Computed values

Crystal & Space group & Case & Functional & Remark & Result & experimental value \\
\hline
Ba2Rh2Zn & #71 & - & WC & doubtful: it includes the strain energy of another functional's geometry & E_f -0.3 eV/atom & - \\
ordered Cs0.5Rb0.5Se & #26 & - & LDA & - & theoretical band gap 1.1 eV & - \\
Ta2W & #129 & - & HSE06 & - & E_f 0.0 eV/atom & - \\
InGa6P7 & #160 & biaxially strained by +2% in the (0001) plane, cell otherwise fixed & HSE06 & - & frequency of the lowest Γ-point optical mode (negative values denote imaginary frequencies) 42.94 cm⁻¹ & - \\
GaAl5PAs5 & P3m1 & +2.4% biaxial strain in the (0001) plane & SCAN & - & strain energy 13.65 meV per atom; mean in-plane stress σ∥ (positive = tensile) 4.048 GPa & - \\
InGaAlSb3 & Cc & - & HSE06 & - & theoretical band gap 1.0 eV & - \\
NiCu5 & #10 & - & r²SCAN+rVV10 & - & E_f 0.0 eV/atom & - \\
VRuO4 & #65 & - & PBEsol & - & density of states within about 0.2 eV of the Fermi energy 0.577 states/eV per atom; GH 114.7 GPa; E_VRH 301.9 GPa; Poisson's ratio (Hill) 0.316; longitudinal sound velocity vl (polycrystalline) 8.387 km/s; transverse sound velocity vt of the polycrystalline aggregate 4.352 km/s & - \\
Cd4Hg2S3TeSe2 & #8 & - & HSE06 & doubtful: it includes the strain energy of another functional's geometry & mixing enthalpy with respect to Cm Cd4Hg2S3Te3 and Cm Cd4Hg2S3Se3 9.066 meV per atom & - \\
InGaS2 & Ima2 & - & r2SCAN & doubtful: two programs disagree under PBEsol & atomic volume 24 Å³/atom & - \\
PdCuS2 & #53 & in the PtCuS2 lattice & WC & - & density of states within about 0.2 eV of the Fermi energy 0.289 states/eV per atom & - \\
Ti2MoGa2 & #12 & - & HSE06 & doubtful: it relaxed to a cell whose proportions differ from the given one's by over 8% & bulk modulus B0 146 GPa & - \\
Ag2CuAsTe4 & I-4 & +1% biaxial strain in the (110) plane & TM & - & density of states within about 0.2 eV of the Fermi energy 0.269 states/eV per atom & - \\
VAgAl2 & P4/mmm & - & r2SCAN & - & ρλ along the c-axis 21.85 10⁻¹⁶ Ω m² & - \\
CsInBr2 & R-3m & +2.25% biaxial strain in the (0001) plane, other dimensions held & HSE06 & - & theoretical band gap 3.5 eV & - \\
Ba2NiAgAs2 & #187 & - & PBEsol & doubtful: two programs disagree under PBEsol & ρλ along the c-axis 703.8 10⁻¹⁶ Ω m² & - \\
RhIn2 & Cmc21 & +1.5% uniaxial strain along [001] & PBEsol & - & frequency of the lowest Γ-point optical mode (negative values denote imaginary frequencies) 28.00 cm⁻¹ & - \\
LiHfPdGa & #216 & - & LDA & - & frequency of the lowest Γ-point optical mode (negative values denote imaginary frequencies) 164.9 cm⁻¹ & - \\
3R-GaSe & - & - & r²SCAN+D3(BJ) & - & density ρ 5.042 g cm⁻³; mean distance to the closest neighbouring atom 2.443 Å; lattice parameter a 3.754 Å; unit-cell parameter c 24.07 Å; average distance from the Ga site to its 4 nearest neighbors 2.450 Å & a = 3.746, c = 23.91 Å (rhombohedral, 298 K, hexagonal axes); GaSe (hexagonal): density 5.03 g/cm³ (300 K) \\
MgCd2STe2 & #8 & - & HSE06 & - & theoretical minimum direct band gap 1.899 eV & - \\
Nb2WAlC2 & #186 & - & N12 & - & density of states within about 0.4 eV of the Fermi energy 0.394 states/eV per atom & - \\
NaCl-type SnSe & - & +2.4% uniaxial strain parallel to [110] & LDA & - & theoretical band gap 0.0 eV & unstrained SnSe (orthorhombic distorted rock salt): band gap 0.9 eV (300 K, indirect) \\
HfRuIr6 & #123 & - & r2SCAN & - & E_f -0.4 eV/atom & - \\
AgCu5 & P4/mmm & +0.75% uniaxial strain along [110] & PET-OMAD-S (machine-learned potential) & - & atomic volume 12 Å³/atom & - \\